First-principles data

gas-phase dissociative ionization e⁻ + AlMe(NHMe) → AlMe⁺ + NHMe + 2 e⁻
functional: ωB97M-V//ωB97X-D3(BJ)
remark: not checked against measurements
thermodynamic threshold energy at 0 K: 10.24 eV

bixbyite In2O3(111) with 3.4 bridging OH nm⁻², after Br substitution of 1.1 OH nm⁻², lateral cell area of 1.78 nm²
functional: r2SCAN+rVV10
remark: from a provisional projection
avg. ICOHP (In–O back bonds, intact), before modification, surface In binding 1 added Br: -3.42 eV
mean ICOHP of the intact In–O back bonds after modification, for surface In bonded to 1 added Br: -3.52 eV

the reaction MoO2Br2* + SiCl3* → MoO2Br* + SiBrCl3* on Si-terminated Mo3Si(110)
functional: r2SCAN+rVV10//rev-vdW-DF2
remark: the same calculation in rev-vdW-DF2 missed its lab check; the top lies below the separated reactants or products
ΔE‡ from the separately adsorbed reactants: 0.59 eV

ScCl3 + Si2H6 → Sc(SiH3)Cl2 + SiH3Cl silylation transition state in the gas phase, via the spin-singlet route
functional: ωB97X-D3(BJ)
Si···Cl separation in the nascent bond: 2.25 Å
Mayer bond order of the forming Si-Cl bond: 0.72